compound; case; theory; remark; result
rutile TiO2 with 2.6 substitutions per nm² (2 Br for one O) on its originally clean (110) facet; 1.15 nm² surface cell; r2SCAN+rVV10; "a rebuilt layer, which a real surface needn't reach; from a provisional projection; sensitive to the slab's thickness"; "ICOHP(Br-Ti), mean for added Br bonded to 2 Ti -2.58 eV; ICOBI bond index of the Br–Ti bonds, averaged over added Br with Ti coordination number 2 0.50"
initially bare TiN(100), after adsorbing 11.2 Br per nm²; 0.71 nm² cell; r2SCAN+rVV10; "a rebuilt layer, which a real surface needn't reach; from a provisional projection"; "ICOHP(Br-Ti), mean for added Br bonded to 1 Ti -4.40 eV; ICOBI bond index of the Br–Ti bonds, averaged over added Br with Ti coordination number 1 1.08"